Computed values

At the r2SCAN level, MnVHf (Imma) shows a site-projected magnetic moment of Hf of -0.38 μB, a site-projected magnetic moment of V of -1.40 μB and a site-projected magnetic moment of Mn of 2.66 μB.
According to r2SCAN, Al$_{2}$PtAcGe (I4mm) has an actinium 6d occupation number per atom of 2.3, a centre of gravity of the occupied Ac 6d states with respect to the Fermi energy of -3.03 eV, an actinium 5f occupation number per atom of 0.5, a centre of gravity of the occupied Ac 5f states with respect to the Fermi energy of -3.25 eV, a platinum 5d occupation number per atom of 9.0 and a centre of gravity of the occupied Pt 5d states with respect to the Fermi energy of -4.09 eV.